DFT results

r²SCAN molecular dynamics run on BN (boron nitride) (F-43m, No. 216), recoiling B atom, bonded to 4 N, 184-atom cell at 0 K, kicked about 3° off [-1-1-1], 68° from pointing at a bonded neighbour, on a line that passes 0.2 Å from the N atom 4.7 Å ahead finished: max. PKA displacement (E_PKA = 61.6 eV) = 3.94 Å